Simulation summary

InGa$_2$Al$_3$N$_6$ (indium gallium aluminum nitride) in Cm, monoclinic, neutral aluminum vacancy defect (Vac$_\text{Al}$) (site 3 of 3), supercell size: 36 atoms; WC; net spin moment of the cell: 3 μB; largest spin moment on one atom: 0.254 μB
Li2ZrTeO6 in R3, neutral Te vacancy, 40-atom cell; SCAN; net spin moment of the cell: 6 μB; largest spin moment on one atom: 0.736 μB
beryllium dibromide in C2/c, monoclinic, substitutional antimony impurity at the beryllium site (Sb$_\text{Be}$), on 1 of 10 sublattice sites; PBE+D3(BJ); net spin moment of the cell: 1 μB; largest spin moment on one atom: 0.334 μB
Sc$_2$AlN$_3$ (scandium aluminum nitride) in P$\bar{3}$m1, trigonal, substitutional carbon impurity at the nitrogen site (C$_\text{N}$) (next to 3 Al and 3 Sc), on 1 of 12 sublattice sites; DFT-HSE06 (remark: doubtful); net spin moment of the cell: 0.250 μB; largest spin moment on one atom: 0.079 μB
LuGaAl2O6 in R3, neutral Al vacancy (site 2 of 2), 40-atom cell; DFT-r2SCAN; net spin moment of the cell: 3 μB; largest spin moment on one atom: 0.402 μB
Ga$_3$V$_3$N$_8$ (gallium vanadium nitride) in Pm, monoclinic, neutral nitrogen vacancy defect (Va$_\text{N}$) (site 5 of 8), supercell size: 28 atoms; DFT-PBEsol; net spin moment of the cell: 0.999 μB; largest spin moment on one atom: 0.362 μB
AlPb$_2$NbO$_6$ (aluminum lead niobium oxide) in Pmm2, orthorhombic, substitutional nitrogen impurity at the oxygen site (N$_\text{O}$) (site 4 of 5), 16.7% N doping; DFT-PBEsol; net spin moment of the cell: 0.944 μB; largest spin moment on one atom: 0.704 μB
WSTe in P$\bar{6}$m2, hexagonal, neutral sulfur vacancy defect (Vac$_\text{S}$), supercell size: 24 atoms; DFT-PBE (remark: doubtful); net spin moment of the cell: 0.214 μB; largest spin moment on one atom: 0.078 μB
matlockite-type BaFCl in P4/nmm, neutral Cl vacancy, 24-atom cell; DFT-PBE; net spin moment of the cell: 1 μB; largest spin moment on one atom: 0.156 μB
SnSi7C8 in P3m1, In substituting for Si (site 5 of 7), 14.3% In; WC (remark: doubtful); net spin moment of the cell: 0.138 μB; largest spin moment on one atom: 0.044 μB
lutetium scandium oxide in P3m1, trigonal, substitutional lead impurity at the scandium site (Pb$_\text{Sc}$), on 1 of 6 sublattice sites; DFT-PBE (remark: doubtful); net spin moment of the cell: 0.122 μB; largest spin moment on one atom: 0.032 μB
HfZrN$_2$Cl$_2$ in R3m, rhombohedral, neutral zirconium vacancy defect (Vac$_\text{Zr}$), supercell size: 24 atoms; DFT (LDA); net spin moment of the cell: 1.996 μB; largest spin moment on one atom: 0.431 μB
In$_4$As$_3$P in P$\bar{4}$3m, cubic, neutral interstitial arsenic (As$_\text{i}$), supercell size: 32 atoms; DFT-PBEsol (remark: doubtful: the moment doesn't fit the electron count, so bands are partly filled on this k-mesh); net spin moment of the cell: 0.851 μB; largest spin moment on one atom: 0.165 μB
tetragonal hafnium dioxide, substitutional tantalum impurity at the hafnium site (Ta$_\text{Hf}$), -2% (001) epitaxial strain, dopant fraction 1/8; DFT-PBEsol; net spin moment of the cell: 1 μB
ZnSe2O5 in Pbcn, N substituting for O (site 1 of 3), 1 in 20; revPBE+D3(BJ); net spin moment of the cell: 1 μB; largest spin moment on one atom: 0.526 μB
4H-SiC in P63mc, neutral C interstitial, 72-atom cell; DFT-r2SCAN; net spin moment of the cell: 2 μB; largest spin moment on one atom: 0.241 μB
MgZnO2 in P3m1, Ag substituting for Zn, 1 in 9; DFT-PBE; net spin moment of the cell: 1 μB; largest spin moment on one atom: 0.261 μB
Ti2Pt2SiGe in P-4m2, Ir substituting for Pt, 1 in 8; r2SCAN+rVV10 (remark: doubtful: the moment doesn't fit the electron count, so bands are partly filled on this k-mesh); net spin moment of the cell: 0.777 μB; largest spin moment on one atom: 0.096 μB
silver(I) nitrite in Imm2, orthorhombic, substitutional cadmium impurity at the silver site (Cd$_\text{Ag}$), on 1 of 8 sublattice sites; rev-vdW-DF2 (remark: doubtful); net spin moment of the cell: 0.421 μB; largest spin moment on one atom: 0.046 μB
PbSi$_2$N$_4$ in I$\bar{4}$2d, tetragonal, substitutional aluminum impurity at the lead site (Al$_\text{Pb}$), on 1 of 4 sublattice sites; RPBE; net spin moment of the cell: 1 μB; largest spin moment on one atom: 0.033 μB
Al$_2$H$_3$P$_3$O$_9$ in P6$_3$/m, hexagonal, substitutional fluorine impurity at the oxygen site (F$_\text{O}$) (2-fold site), on 1 of 18 sublattice sites; DFT-PBE; net spin moment of the cell: 1 μB; largest spin moment on one atom: 0.105 μB
O3-NaRhO2 in R-3m, Mg substituting for Na, under -3% of biaxial strain in the (0001) plane, 25% Mg; PW91; net spin moment of the cell: 1 μB; largest spin moment on one atom: 0.765 μB
In$_3$GaSe$_2$S$_2$ in R3m, rhombohedral, substitutional bismuth impurity at the selenium site (Bi$_\text{Se}$) (site 1 of 2), on 1 of 8 sublattice sites; PBE+D3(BJ) (remark: doubtful: the moment doesn't fit the electron count, so bands are partly filled on this k-mesh); net spin moment of the cell: 0.556 μB; largest spin moment on one atom: 0.174 μB
SrFe$_2$P$_4$O$_{14}$ in P$\bar{1}$, triclinic, substitutional germanium impurity at the iron site (Ge$_\text{Fe}$) (site 2 of 2), on 1 of 4 sublattice sites; BLYP (remark: not the ground state); net spin moment of the cell: 14 μB; largest spin moment on one atom: 3.989 μB
thenardite (anhydrous sodium sulfate), neutral sodium vacancy defect (Vac$_\text{Na}$), supercell size: 42 atoms; r2SCAN+D4; net spin moment of the cell: 1 μB; largest spin moment on one atom: 0.072 μB
perovskite potassium magnesium trifluoride, substitutional copper impurity at the magnesium site (Cu$_\text{Mg}$), 25% Cu doping; DFT-PBE; net spin moment of the cell: 1 μB; largest spin moment on one atom: 0.762 μB
chromium oxide bromide in Pmmn, orthorhombic, neutral oxygen vacancy defect (Vac$_\text{O}$), supercell size: 24 atoms; DFT (LDA); net spin moment of the cell: 24 μB; largest spin moment on one atom: 3.106 μB
NaInSe$_2$ (sodium indium selenide) in R$\bar{3}$m, rhombohedral, substitutional titanium impurity at the indium site (Ti$_\text{In}$), 14.3% Ti doping; DFT-r2SCAN (remark: doubtful); net spin moment of the cell: 1 μB
Mo$_2$S$_2$SeTe in P3m1, trigonal, substitutional antimony impurity at the molybdenum site (Sb$_\text{Mo}$) (site 4 of 4), on 1 of 12 sublattice sites; vdW-DF (remark: doubtful); net spin moment of the cell: 0.166 μB; largest spin moment on one atom: 0.137 μB
GeS2 in C2/m, Bi substituting for Ge, 1 in 12; rSCAN; net spin moment of the cell: 1 μB; largest spin moment on one atom: 0.152 μB
ScGa$_2$AlN$_4$ (scandium gallium aluminum nitride) in P$\bar{4}$2m, tetragonal, substitutional tin impurity at the aluminum site (Sn$_\text{Al}$), on 1 of 4 sublattice sites; DFT-PBE (remark: doubtful); net spin moment of the cell: 0.394 μB; largest spin moment on one atom: 0.030 μB
GaAlNP in P3m1, neutral N interstitial, 36-atom cell; DFT-PBEsol; net spin moment of the cell: 0.992 μB; largest spin moment on one atom: 0.262 μB